Computed values

copper (No. 225), tungsten diffusion via vacancies, substitutional on the Cu site, paired with V_Cu; optB86b-vdW on r²SCAN geometries (remark: not checked against measurements); 3D migration barrier 1.08 eV; E$_{saddle}$,max (solute hops) − E$_{min}$ (solute–vacancy pair) 1.08 eV; solute–vacancy binding energy (positive = attractive) 0.04 eV
cobalt disilicide (No. 225), tungsten interstitial migration; PBEsol on r²SCAN geometries (remark: not checked against measurements); 3D migration barrier 3.04 eV; solution energy at the highest saddle point, relative to bulk W 3.75 eV
vacancy left by removing one Ru atom from the Al/Ru-terminated (103) surface of Os$_{2}$Al$_{3}$-type Ru$_{2}$Al$_{3}$, bulk-truncated surface, most stable termination; RPBE (remark: the same calculation in r2SCAN missed its lab check on pure metals' adatoms; uses lower magnetic states in which it wasn't relaxed); migration energy E$_{m}$ for motion along [010] 1.34 eV; E$_{f}$ + E$_{m}$, diffusion ∥ [010], stoichiometric, 300 °C 1.61 eV
molybdenum phosphide (No. 187), aluminum diffusion via vacancies, substitutional on the P site, paired with V_P; optB86b-vdW on r²SCAN geometries (remark: not checked against measurements; activation energies built on it missed their lab check); migration energy in the (001) plane 1.91 eV; upper bound on the 3D migration barrier 4.67 eV; E$_{saddle}$,max (solute hops) − E$_{min}$ (solute–vacancy pair) 1.27 eV
Ti$_{2}$CN (No. 141), titanium vacancy hopping, chemically ordered alloy, host-atom diffusion; PBEsol on r²SCAN geometries (remark: not checked against measurements; activation energies built on it missed their lab check); 3D migration barrier 4.67 eV
zinc-blende gallium arsenide, migration of the P$_{As}$–V$_{As}$ pair, path: the lowest for long-range travel, charge +1; GGA-PBEsol; diffusion barrier 2.22 eV
HfO2 (Pca21), Mn migration by the interstitial mechanism, path: the lowest for long-range travel along one line, charge +3; HSE (remark: depends on the cell's size; not checked against measurements); diffusion barrier 2.49 eV; ΔV$_{m}$ (> 0 if the migration barrier rises under compression) 5.3 Å³
HZO (No. 7), gallium interstitial migration, an ordered alloy, path: the lowest for long-range travel along one line, charge +3; HSE (remark: not checked against measurements); diffusion barrier 2.17 eV